## Ta-Rh-Co compound TaRhCo2 [P4/mmm], -3% biaxial strain in the (100) plane, other dimensions held
PET-OMat-S (machine-learned potential) results
E_strain: 41.75 meV per atom
mean in-plane stress σ∥ (positive = tensile): -17.93 GPa

## Ga7N3As3Sb [Imm2], +2% uniaxial strain along [100], other dimensions held
PBEsol results
E_strain: 2.803 meV per atom
uniaxial stress (tension positive): 2.420 GPa

## Bi4STe5 [Cm], +1.5% shear strain between [010] and [001]
MACE-MPA-0+D3(BJ) (machine-learned potential) results
E_strain: 0.489 meV per atom
shearing stress: 0.320 GPa

## tungsten titanium molybdenum sulfide (W2TiMoS8) [P3m1], +0.8% biaxial strain in the (0001) plane
rev-vdW-DF2 results
E_strain: 1.893 meV per atom
mean in-plane stress σ∥ (positive = tensile): 2.052 GPa

## Zr3Ge4 [Cmcm], -1% biaxial strain in the (100) plane
PET-MAD-S 1.6 (machine-learned potential) results
E_strain: 2.620 meV per atom
mean in-plane stress σ∥ (positive = tensile): -2.216 GPa

## MnFe2Ni8 [C2/m], +2.4% uniaxial strain along [100]
PET-OMat-S (machine-learned potential) results
E_strain: 3.736 meV per atom
uniaxial stress (tension positive): 4.347 GPa

## strontium tantalum oxide (Sr2TaO4) [I4/mmm], +3% uniaxial strain along [100]
PET-MAD-S 1.6 (machine-learned potential) results
E_strain: 8.807 meV per atom
uniaxial stress (tension positive): 6.286 GPa

## Sc2ZrTaN4 [P2/m], +0.75% uniaxial strain along [001]
PET-OMat-S (machine-learned potential) results
E_strain: 0.667 meV per atom
uniaxial stress (tension positive): 2.565 GPa

## Co-Ag compound Co7Ag [Fmm2], +1% biaxial strain in the (001) plane
EAM (force field) results
E_strain: 1.735 meV per atom
mean in-plane stress σ∥ (positive = tensile): 2.307 GPa

## MnTeS2 [R-3m], +2% biaxial strain in the (0001) plane, other dimensions held
CHGNet 0.3.0 (machine-learned potential) results
E_strain: 4.020 meV per atom
mean in-plane stress σ∥ (positive = tensile): 1.505 GPa

## HfZrIr2Co2In2 [P-4m2], -1.6% biaxial strain in the (001) plane
PBEsol results
remark: doubtful
E_strain: 5.324 meV per atom

## rubidium perrhenate [I4_1/a], +3% biaxial strain in the (100) plane, other dimensions held
PBEsol results
E_strain: 4.083 meV per atom
mean in-plane stress σ∥ (positive = tensile): 1.061 GPa

## calcium molybdenum tungsten oxide (Ca6MoWO12) [R-3], +3% uniaxial strain along [11-20], other dimensions held
PET-OMAD-S (machine-learned potential) results
E_strain: 7.087 meV per atom
uniaxial stress (tension positive): 5.445 GPa

## Ti-Ta-Fe compound TiTa4Fe5 [P4/mmm], -1.2% biaxial strain in the (001) plane
PET-OMat-S (machine-learned potential) results
E_strain: 3.516 meV per atom
mean in-plane stress σ∥ (positive = tensile): -3.382 GPa

## Be2Zn3S3Te2 [R3m], +5.4% shear strain between [0001] and [1-100]
PET-OMat-S+D3(BJ) (machine-learned potential) results
E_strain: 4.737 meV per atom
shearing stress: 1.353 GPa

## Fe-Pt-Ni compound FePt6Ni [P4/mmm], +4.5% biaxial strain in the (001) plane, other dimensions held
MACE-MPA-0 (machine-learned potential) results
E_strain: 83.01 meV per atom
mean in-plane stress σ∥ (positive = tensile): 17.60 GPa

## silver gold gallium selenide (AgAuGa2Se4) [I-4], +2.25% uniaxial strain along [100]
r2SCAN results
remark: doubtful: this method may have relaxed the cell to another structure than the given one
E_strain: 1.016 meV per atom
uniaxial stress (tension positive): 0.553 GPa

## cubic dipotassium hexabromoosmate, -2% uniaxial strain along [111]
MACE-MPA-0 (machine-learned potential) results
E_strain: 0.618 meV per atom
uniaxial stress (tension positive): -0.299 GPa

## lead tin sulfide (PbSn4S5) [R-3m], +1.2% uniaxial strain along [0001]
PET-OMat-S (machine-learned potential) results
E_strain: 0.445 meV per atom
uniaxial stress (tension positive): 0.475 GPa

## InGa7Te3Se5 [P3m1], +3% biaxial strain in the (0001) plane, other dimensions held
r2SCAN+D3(BJ) results
E_strain: 15.01 meV per atom
mean in-plane stress σ∥ (positive = tensile): 2.885 GPa

## Y2MnZrS6 [R3], +0.8% biaxial strain in the (10-10) plane
PET-OMat-S (machine-learned potential) results
E_strain: 0.741 meV per atom
mean in-plane stress σ∥ (positive = tensile): 0.650 GPa

## HgZn4S3Se2 [Imm2], +1.2% biaxial strain in the (100) plane
Stillinger-Weber (force field) results
E_strain: 2.318 meV per atom
mean in-plane stress σ∥ (positive = tensile): 1.385 GPa

## zircon-type lutetium vanadate, +1% uniaxial strain along [110]
SevenNet-0 (machine-learned potential) results
E_strain: 0.331 meV per atom
uniaxial stress (tension positive): 0.812 GPa

## MnRh2WO8 [Cmmm], -3.6% biaxial strain in the (100) plane, other dimensions held
PET-OMat-S (machine-learned potential) results
E_strain: 48.59 meV per atom
mean in-plane stress σ∥ (positive = tensile): -20.71 GPa